Simulation summary

At the DD-PBE0 on HSE06 geometries level, W incorporated on the Zr sublattice (W$_{\mathrm{Zr}}$) in monoclinic ZrO$_{2}$ (space group P2$_{1}$/c) (charge 0, spin 1, about C1 symmetry) shows a spin population summed over all O atoms of 0.42 electrons, a spin population summed over all W atoms of 1.49 electrons and a spin population summed over all Zr atoms of 0.09 electrons.